DD-PBE0 on HSE06 geometries predicts that a H$_{\mathrm{i}}$-Y$_{\mathrm{Zr}}$ pair in monoclinic zirconia (charge +1, spin 1/2, about C1 symmetry, nucleus: Zr with 7 O at 2.06 to 2.31 Å, 2.13 Å from the atom with the most spin) (remark: a lower, rearranged state exists; the sign means little, as η is near 1) has an e²qQ/h (⁹¹Zr) of -24.5 MHz.